Calculated properties

formula, space group, system, theory, remark, result
a-HfO₂ with a surface OH coverage of 6.7 per nm², -, "inhibitor layer of trimethoxy(propyl)silane (bound by Si(nPr)(OMe)3 + H* → SiC5H13O2* + CH4O), supercell area 1.19 nm², surface density 0.8 molecules per nm²", r2SCAN+rVV10, one patch of a glass that a learned potential made, "vdW surface coverage fraction 0.42; maximum pinhole diameter 6.3 Å; mean molecular height above the surface, measured to the topmost atom 3.0 Å"
gas-phase dissociation TiCpF3 → TiF3 + Cp, -, -, r2SCAN-D4//ωB97X-D3(BJ), not checked against measurements, "bond strength (BDE, 0 K) 3.27 eV"
cubic Y₂O₃, -, "Au on the Y site (Au_Y), at the 24d position, 6 × O at ⟨d⟩ = 2.28 Å", DD-RSH-CAM, this charge state isn't settled, Au–O nearest-neighbour bond length for charge -2 2.03 Å; off-centre displacement of the Au atom at charge -2 1.16 Å
amorphous InGaZnO₄ cooled from the melt at 3 K/ps, -, "O atom (bonded to 1 In, 1 Ga and 1 Zn; 2.89 Å from the defect) at an O vacancy (charge +2; the missing O was bonded to 1 In, 1 Ga and 2 Zn; nearest metals Zn at 2.2 Å, In at 2.5 Å, Ga at 2.7 Å, Zn at 3.0 Å and In at 3.5 Å)", r2SCAN, "such values missed their lab check; a learned potential made the glass; includes a lasting rearrangement of the glass; the sign means little, as η is near 1", ¹⁷O QCC (C_Q) 5.13 MHz; EFG asymmetry parameter η 0.93
NO adsorbed on the clean Rh(111) surface, -, "intact molecule, surface coverage 1.01 nm^-2", vdW-DF2, the same calculation in r2SCAN+rVV10 missed its lab check, adsorbate binding energy E_b (more negative = stronger binding) -2.03 eV
amorphous oxide with a metal composition of In:Ga:Zn = 1:1:4, -, "O atom (neighbours Ga at 1.87 Å (which has 4 O), Zn at 1.97 Å (3 O), Zn at 2.02 Å (4 O), Zn at 2.10 Å (5 O); 2.85 Å from the defect) at an O vacancy (charge +1; the missing O was bonded to 1 In and 3 Zn; nearest metals Zn at 1.7 Å, Zn at 1.9 Å, In at 2.1 Å, Zn at 2.5 Å and Ga at 3.6 Å)", r2SCAN, a learned potential made the glass; it may ionize in a larger cell; this form is never the stable one in HSE06, site-projected s spin magnetisation (PAW sphere) 0.005 electrons; p-orbital spin population in the atom's PAW sphere 0.041 electrons
wurtzite GaN with Ca on 16.7% of the cation sites and Nb on 8.33% of the cation sites, -, "stress-free, one quasi-random Ga36Ca8Nb4N48 cell", r2SCAN+rVV10, -, average AIM (Bader) charge of Ga 1.64 e; average AIM (Bader) charge of Ca 1.45 e; average AIM (Bader) charge of Nb 2.33 e; average AIM (Bader) charge of N -1.66 e
cubic RhSi, "P2₁3, no. 198", missing Si atom (v_Si), PBEsol + transition-state theory with r2SCAN vibrations, the same calculation in r2SCAN missed its lab check on diffusion in compounds, log10 of the defect diffusion coefficient in cm²/s at 300 °C -9.0
β-Si₃N₄ (0001) with surface densities of 6.0 nm⁻² for NH₂ and 6.0 nm⁻² for NH, -, "surface N atom (bonded to 3 Si, and to Hf of the adsorbate; 1.2 Å below the adsorbate-free surface's top heavy atom) beside the adsorbed product of the step N-Hf(NH2)(NMe2)2* + NH3 → N-Hf(NH2)2(NMe2)* + HNMe2 (earlier: Hf(NMe2)4 binds at N-H and loses NMe2 as HNMe2, then NH3 replaces the grafted group's NMe2 with NH2, releasing HNMe2), coverage 0.67 × 10¹⁴ cm⁻²", r2SCAN on r2SCAN+rVV10 geometries, the product may have lower forms, "ground-state q_Bader(N) -2.30 e; QTAIM charge of N in the presence of the core hole, including the hole's charge -1.73 e"
gas-phase EI fragmentation pathway RuS₃ + e⁻ → RuS₂ + S⁺ + 2e⁻, -, -, r2SCAN-D4//ωB97X-D3(BJ), not checked against measurements; a ground state's spin is unsure, thermochemical reaction threshold ΔE(0 K) 14.55 eV
amorphous In-Ga-Zn oxide (In:Ga:Zn = 3:1:1), -, "O atom (bonded to 3 In and 1 Ga; 3.09 Å from the defect) at an O vacancy holding one H (charge +1; as H on metal; the missing O was bonded to 3 In; nearest metals In at 2.1 Å, In at 2.1 Å, In at 2.1 Å, Ga at 3.5 Å and In at 3.8 Å)", HSE06 on r2SCAN geometries, such values missed their lab check; a learned potential made the glass, ¹⁷O QCC (C_Q) -2.09 MHz
SiO₂(101) surface (α-cristobalite) bearing 4.9 OH/nm² as single silanols, -, "reaction O-AlEt2* + H2O → O-AlEt(OH)* + C2H6 (co-reactant's ligand exchange; following O-H* + AlEt3 → O-AlEt2* + C2H6; the grafted Al is bonded to one O and one OH of the surface), 1.63 nm² simulation cell", transition-state theory on ωB97M-V//r2SCAN+rVV10 with a CCSD(T) cluster correction, r2SCAN+rVV10 missed its lab check on barriers, log10(k/s⁻¹) from the adsorbed state at 400 °C 5.9